Simulation summary

[HISS] O-vacancy defect near the interface of an amorphous HfO2 film on amorphous In2O3, 0.5 Å into the amorphous In2O3 from interface 2, at a site bonded to 1 Hf + 2 In (remark: one site in one model; one charge is only metastable; the glass itself may hold the carrier; a nearby site is lower; a lower state of another sort isn't counted; not converged with the cell's size; a lower structure may be missing; the same calculation in HSE06 missed its lab check): transition level above valence band of amorphous In2O3 (+2/+1) = 3.84 eV, transition level above valence band of amorphous In2O3 (+2/0) = 3.43 eV